Computed values

| Formula | Space group | System | Theory | Remark | Result |
|---|---|---|---|---|---|
| Cu4 In4 S3 Se5 | Imm2 | - | B3LYP | doubtful: it includes the strain energy of another functional's geometry | ΔE_mix vs. P-4m2 CuInS2 and P-4m2 CuInSe2 7.037 meV atom⁻¹ |
| Ge3 Mo5 Si3 Ti5 | Cm | neutral silicon vacancy defect (next to 1 Ge, 5 Mo and 3 Ti), 32-atom cell | DFT-HSE06 | - | DOS within ~0.4 eV of EF 0.378 states/eV per atom |
| intermetallic ScHfRhZn | F-43m | nickel incorporated on the rhodium sublattice, 1 in 8 | DFT-HSE06 | doubtful: it includes the strain energy of another functional's geometry | energy of substitution 1.41 eV |
| Ti5Ni4P4 | P-1 | neutral Ti vacancy (11-fold site), 26-atom cell, from the pure elements | DFT-r2SCAN | - | formation enthalpy 3.23 eV |
| intermetallic Ag5Al4 (110) | I4/mmm | 12.3 Å film | DFT-HSE06 | - | work function φ 4.42 eV |
| CrPtPd6 | P4/mmm | neutral Pd vacancy (site 1 of 2), 32-atom cell | DFT-PBEsol | doubtful | net μ_spin per cell 8.12 μB |
| intermetallic Sr3Pt4Zn4 | Immm | neutral antisite zinc on the platinum sublattice (3-fold site), 33-atom cell | DFT-HSE06 | - | DOS within ~0.4 eV of EF 0.303 states/eV per atom |
| La3Ru2Zn9 | C2/m | Ca substituting for La (17-fold site), 1 in 6 | BEEF-vdW | doubtful: it includes the strain energy of another functional's geometry | energy of substitution 0.66 eV |
| intermetallic Zr6Ru2LiZn3 | I4mm | - | DFT-PBEsol | - | calculated band-gap energy 0.00 eV |
| Zr2Pt3Se10 (zirconium platinum selenide) | C2/m | - | HSEsol+SOC | - | calculated band-gap energy 0.84 eV |
| Mg1 Se4 Te1 Zn4 | Imm2 | - | HSE12 | - | calculated band-gap energy 2.46 eV |
| TaW3N4 (tantalum tungsten nitride) | C2 | - | DFT-HSE06 | - | DOS within ~0.4 eV of EF 0.267 states/eV per atom; ΔE_mix vs. I41md WN and I41md TaN -2.741 meV atom⁻¹ |